Relaxed structures from a DFT study of S on N's site next to a vacancy of Ga in GaN (P63mc)

They can include metastable forms, forms that only their symmetry keeps from distorting, and reference structures, such as a clean host or a free molecule. Many lattices were held, and may come from another functional. Learned potentials proposed many of the starting structures, and made any amorphous part.

A supercell with the defect (35 Ga, 35 N and 1 S atoms, charge -2), relaxed in r2SCAN:
71
Lattice="-7.9599 2.7574 5.1846 7.9599 -2.7574 5.1846 4.7759 8.2721 5.1846" pbc="T T T"
N -0.006 1.838 1.945
Ga -1.595 0.931 2.588
Ga 1.602 0.909 2.624
N 4.791 0.92 4.549
N -1.613 0.957 4.542
N 1.594 1.083 4.476
N -3.186 3.691 4.537
N 6.407 -1.822 4.554
N -0.013 3.687 4.557
N 3.209 3.676 4.567
Ga 4.74 -0.939 5.169
Ga 0.039 1.809 5.172
Ga 3.154 1.793 5.174
Ga 6.366 1.832 5.192
Ga -3.195 1.859 5.185
Ga -1.584 4.577 5.194
Ga 1.601 4.562 5.19
Ga 4.776 4.592 5.174
Ga 3.159 7.364 5.159
N 6.408 7.374 7.041
N 4.78 -0.919 7.132
N -0.006 1.845 7.135
N 3.192 1.845 7.138
N 6.371 1.832 7.143
N -3.173 1.856 7.122
N -4.758 4.598 7.124
N -1.586 4.596 7.148
N 4.783 4.585 7.129
N 7.947 4.579 7.128
N 0.005 7.339 7.14
N 3.172 7.364 7.12
N 1.6 4.59 7.152
Ga 4.814 6.462 7.609
Ga 1.592 0.889 7.737
Ga -0.029 9.207 7.736
Ga -1.596 0.94 7.798
Ga 4.768 0.912 7.767
Ga 7.962 0.902 7.796
Ga -3.185 3.677 7.787
Ga 0.006 3.668 7.78
Ga 3.193 3.671 7.777
Ga 6.371 3.671 7.788
Ga 9.526 3.675 7.813
Ga -4.784 6.411 7.814
Ga -1.58 6.434 7.787
Ga 1.596 6.437 7.774
Ga 7.962 6.443 7.807
N 1.604 0.968 9.724
N 6.376 3.641 9.739
N 0.011 3.692 9.735
N 3.186 3.679 9.734
N 8.125 6.333 9.656
N -1.587 6.429 9.735
N 1.586 6.435 9.734
N 0.036 9.172 9.727
N 9.553 3.628 9.751
S 5.099 6.631 9.843
N -3.208 9.185 9.762
Ga -1.572 10.129 10.266
Ga 0.018 1.843 10.375
Ga 3.181 1.836 10.372
Ga 4.792 4.494 10.43
Ga 1.6 4.601 10.384
Ga 7.96 4.628 10.36
Ga -0.01 7.36 10.375
Ga 3.091 7.433 10.428
N 1.593 4.589 12.335
N 4.765 4.571 12.365
N 3.145 7.362 12.365
N 6.356 7.348 12.537
Ga 4.79 6.451 12.961

A supercell with the defect (35 Ga, 35 N and 1 S atoms, charge -2), relaxed in HSE06:
71
Lattice="-7.9599 2.7574 5.1846 7.9599 -2.7574 5.1846 4.7759 8.2721 5.1846" pbc="T T T"
N -0.008 1.84 1.944
Ga -1.596 0.931 2.587
Ga 1.602 0.911 2.622
N 4.791 0.92 4.549
N -1.613 0.957 4.542
N 1.594 1.103 4.469
N -3.186 3.691 4.537
N 6.411 -1.823 4.553
N -0.015 3.691 4.557
N 3.209 3.679 4.566
Ga 4.742 -0.94 5.167
Ga 0.039 1.812 5.171
Ga 3.153 1.795 5.172
Ga 6.365 1.832 5.19
Ga -3.194 1.859 5.184
Ga -1.584 4.578 5.192
Ga 1.6 4.563 5.189
Ga 4.776 4.591 5.172
Ga 3.159 7.364 5.158
N 6.408 7.374 7.043
N 4.779 -0.919 7.133
N -0.005 1.846 7.136
N 3.191 1.845 7.139
N 6.371 1.833 7.143
N -3.171 1.857 7.122
N -4.756 4.599 7.124
N -1.585 4.596 7.148
N 4.783 4.584 7.129
N 7.947 4.576 7.128
N 0.005 7.339 7.141
N 3.172 7.364 7.12
N 1.601 4.59 7.153
Ga 4.814 6.462 7.6
Ga 1.591 0.89 7.741
Ga -0.028 9.207 7.739
Ga -1.596 0.941 7.798
Ga 4.768 0.912 7.765
Ga 7.962 0.902 7.795
Ga -3.184 3.677 7.785
Ga 0.006 3.668 7.779
Ga 3.193 3.671 7.776
Ga 6.371 3.671 7.786
Ga 9.527 3.675 7.813
Ga -4.784 6.411 7.813
Ga -1.579 6.434 7.787
Ga 1.596 6.437 7.773
Ga 7.964 6.441 7.805
N 8.142 6.323 9.649
N 1.604 0.969 9.73
N 6.375 3.641 9.739
N 0.011 3.693 9.735
N 3.186 3.679 9.735
N -1.587 6.429 9.735
N 1.587 6.435 9.734
N 0.038 9.172 9.733
N 9.555 3.626 9.751
S 5.094 6.627 9.841
N -3.208 9.184 9.766
Ga -1.571 10.129 10.264
Ga 0.017 1.844 10.375
Ga 3.181 1.835 10.372
Ga 4.792 4.488 10.432
Ga 1.6 4.601 10.383
Ga 7.963 4.626 10.359
Ga -0.01 7.359 10.375
Ga 3.087 7.436 10.429
N 1.593 4.589 12.335
N 4.765 4.57 12.366
N 3.144 7.362 12.365
N 6.356 7.348 12.563
Ga 4.79 6.451 12.962

A supercell with the defect (35 Ga, 35 N and 1 S atoms, charge -2), relaxed in PBEsol:
71
Lattice="-7.9599 2.7574 5.1846 7.9599 -2.7574 5.1846 4.7759 8.2721 5.1846" pbc="T T T"
N -0.008 1.838 1.945
Ga -1.597 0.93 2.588
Ga 1.6 0.911 2.623
N 4.788 0.918 4.549
N -1.613 0.956 4.542
N 1.59 1.081 4.477
N -3.187 3.69 4.536
N 6.407 -1.824 4.553
N -0.015 3.689 4.556
N 3.21 3.675 4.566
Ga 4.739 -0.942 5.168
Ga 0.036 1.811 5.172
Ga 3.151 1.792 5.174
Ga 6.364 1.831 5.191
Ga -3.196 1.857 5.184
Ga -1.587 4.579 5.193
Ga 1.6 4.561 5.189
Ga 4.776 4.593 5.175
Ga 3.16 7.362 5.161
N 6.407 7.373 7.043
N 4.777 -0.92 7.131
N -0.007 1.844 7.135
N 3.19 1.844 7.137
N 6.37 1.832 7.143
N -3.174 1.855 7.122
N -4.759 4.598 7.124
N -1.587 4.595 7.147
N 4.782 4.585 7.131
N 7.946 4.577 7.128
N 0.004 7.339 7.14
N 3.172 7.363 7.122
N 1.599 4.589 7.151
Ga 4.814 6.462 7.619
Ga 1.59 0.888 7.739
Ga -0.031 9.207 7.736
Ga -1.598 0.939 7.797
Ga 4.767 0.911 7.766
Ga 7.961 0.902 7.796
Ga -3.185 3.676 7.786
Ga 0.005 3.667 7.78
Ga 3.192 3.67 7.776
Ga 6.37 3.671 7.787
Ga 9.527 3.675 7.812
Ga -4.784 6.411 7.813
Ga -1.581 6.434 7.786
Ga 1.595 6.436 7.773
Ga 7.962 6.441 7.806
N 1.604 0.968 9.725
N 6.374 3.643 9.738
N 0.009 3.692 9.735
N 3.186 3.682 9.733
N 8.122 6.332 9.656
N -1.587 6.429 9.734
N 1.589 6.434 9.733
N 0.035 9.172 9.727
N 9.554 3.627 9.751
N -3.208 9.185 9.761
S 5.132 6.65 9.856
Ga -1.573 10.128 10.267
Ga 0.016 1.843 10.375
Ga 3.181 1.837 10.372
Ga 4.791 4.503 10.426
Ga 1.599 4.6 10.384
Ga 7.96 4.625 10.36
Ga -0.009 7.359 10.375
Ga 3.099 7.428 10.424
N 1.593 4.589 12.334
N 4.764 4.572 12.363
N 3.145 7.361 12.362
N 6.354 7.347 12.534
Ga 4.789 6.451 12.961

A supercell with the defect (35 Ga, 35 N and 1 S atoms, charge -2), relaxed in RPBE:
71
Lattice="-7.9599 2.7574 5.1846 7.9599 -2.7574 5.1846 4.7759 8.2721 5.1846" pbc="T T T"
N -0.004 1.835 1.946
Ga -1.597 0.93 2.589
Ga 1.6 0.904 2.632
N 4.789 0.92 4.549
N -1.612 0.954 4.542
N 1.593 1.031 4.496
N -3.187 3.69 4.538
N 6.4 -1.823 4.554
N -0.012 3.682 4.557
N 3.207 3.672 4.568
Ga 4.731 -0.94 5.168
Ga 0.042 1.802 5.171
Ga 3.148 1.786 5.174
Ga 6.364 1.831 5.191
Ga -3.197 1.855 5.184
Ga -1.585 4.578 5.194
Ga 1.598 4.563 5.19
Ga 4.776 4.593 5.175
Ga 3.161 7.362 5.162
N 6.406 7.373 7.042
N 4.778 -0.92 7.131
N -0.008 1.843 7.135
N 3.19 1.845 7.138
N 6.371 1.832 7.144
N -3.179 1.853 7.124
N -4.763 4.597 7.126
N -1.587 4.595 7.148
N 4.782 4.587 7.134
N 7.948 4.582 7.129
N 0.004 7.339 7.14
N 3.174 7.361 7.125
N 1.598 4.59 7.151
Ga 4.815 6.461 7.634
Ga 1.59 0.883 7.73
Ga -0.035 9.21 7.728
Ga -1.599 0.937 7.795
Ga 4.768 0.912 7.767
Ga 7.962 0.9 7.795
Ga -3.186 3.676 7.786
Ga 0.005 3.665 7.78
Ga 3.192 3.671 7.776
Ga 6.371 3.672 7.788
Ga 9.528 3.676 7.811
Ga -4.784 6.412 7.812
Ga -1.582 6.435 7.785
Ga 1.595 6.436 7.773
Ga 7.956 6.444 7.815
N 1.603 0.966 9.718
N 6.375 3.643 9.739
N 0.01 3.691 9.736
N 3.187 3.685 9.733
N -1.586 6.43 9.736
N 1.593 6.434 9.733
N 8.078 6.36 9.677
N 0.033 9.173 9.72
N 9.55 3.632 9.752
N -3.206 9.186 9.756
S 5.156 6.662 9.866
Ga -1.573 10.128 10.27
Ga 0.015 1.841 10.374
Ga 3.18 1.838 10.372
Ga 4.792 4.515 10.422
Ga 1.599 4.601 10.384
Ga 7.956 4.634 10.359
Ga -0.006 7.362 10.374
Ga 3.112 7.421 10.419
N 1.592 4.59 12.335
N 4.763 4.573 12.362
N 3.147 7.359 12.361
N 6.355 7.347 12.481
Ga 4.794 6.454 12.955
